Simulation summary

EAM (force field) predicts that TiTa₂W₅ (I4/mmm) (remark: without LO-TO splitting) has a top zone-centre optical mode of 288 cm⁻¹. DFT-r2SCAN gives InGa2Al3P6 (P3m1) (remark: doubtful) a κ_L along the c axis at room temperature of 20.69 W/m-K. DFT-r2SCAN gives RbBa₂O₆At (R3̄) a mean atomic volume of 18.4 Å³ per atom. rev-vdW-DF2 predicts that SnPtS2Se2 (P-3m1) has a lowest zone-center optical phonon frequency (negative if imaginary) of 31.56 cm⁻¹. DFT-r2SCAN gives Zr₅Ru₃ (P4/mmm) (-2.25% uniaxial strain parallel to [110]) a lowest zone-center optical phonon frequency (negative if imaginary) of 59.10 cm⁻¹. DFT-HSE06 gives Hf₃Ni₂Cu (P4/mmm) an incompressibility of 146 GPa. DFT (LDA) gives K₃H₂F (Immm) (under an applied pressure of 1.5 GPa) a mean atomic volume of 17.8 Å³ per atom. DFT-r2SCAN gives BaGa₂Ge₂ (I4/mmm) a mean atomic volume of 23.6 Å³ per atom. SOGGA gives LaYCuZn (F4̄3m) a DOS near E_F (about ±0.2 eV) of 0.995 states/eV per atom, a mean Fermi speed of 3.169 10⁵ m/s, a Voigt–Reuss–Hill shear modulus of 27.86 GPa, a Young's modulus (Voigt–Reuss–Hill average) of 72.69 GPa, a C11 of 88.73 GPa and a C12 of 48.62 GPa. DFT-r2SCAN gives HfGaGe (Imma) a mean atomic volume of 17.6 Å³ per atom. r2SCAN+SOC gives Ag2PbSiTe4 (I-42m) (on the lattice of Ag2CdSiTe4) a theoretical smallest direct gap of 0.886 eV. DFT-r2SCAN gives BaSrLuAsO₆ (F4̄3m) a lowest zone-center optical phonon frequency (negative if imaginary) of 70.96 cm⁻¹, a mean electronic dielectric constant ε_∞ of 4.043, an orientationally averaged refractive index in the long-wavelength limit of 2.011 and an optical birefringence (extraordinary minus ordinary) of 0.000. SG4 gives Sc₂PtPd (Fm3̄m) a mean atomic volume of 17.4 Å³ per atom. WC predicts that Mg₂CdTe₃ (Cmc2₁) has a theoretical bandgap of 1.90 eV. SevenNet-0 (machine-learned potential) gives CdAgCl₃ (P3̄1m) (remark: without LO-TO splitting) a top zone-centre optical mode of 225 cm⁻¹. DFT-HSE06 predicts that CaSrMgMoO6 (F-43m) has a lowest zone-center optical phonon frequency (negative if imaginary) of -177.3 cm⁻¹. DFT-HSE06 predicts that Ca₂FeO₃ (Immm) (same cell size and shape as Sr₂FeO₃) (remark: doubtful) has a theoretical bandgap of 2.18 eV. HISS gives Ta₂S₅ (Cmmm) a mean atomic volume of 24.7 Å³ per atom. EV93 gives Zn₆S₂Te₃Se (Cm) a theoretical bandgap of 1.07 eV. SCAN gives Ta₂Nb₂VN₅ (P6̄m2) (remark: doubtful: it includes the strain energy of another functional's geometry) a heat of formation of -1.31 eV atom⁻¹. HISS gives MgVO₃ (Cmcm) ((100) plane strained biaxially by +1.6%) a net magnetization of 0.20 μB/atom. SevenNet-l3i5 (machine-learned potential) predicts that MoPt₂Au (P4/mmm) has a Voigt–Reuss–Hill shear modulus of 49.54 GPa, a Young's modulus (Voigt–Reuss–Hill average) of 134.6 GPa, a C11 of 281.6 GPa, a C12 of 84.87 GPa, a C13 of 118.0 GPa and a C33 of 217.8 GPa. DFT-PBEsol predicts that AgSbSn2 (P4/mmm) has a DOS near E_F (about ±0.2 eV) of 0.530 states/eV per atom and a mean Fermi speed of 9.286 10⁵ m/s. DFT-r2SCAN gives CaGa₄P₄S (R3m) a theoretical smallest direct gap of 1.312 eV.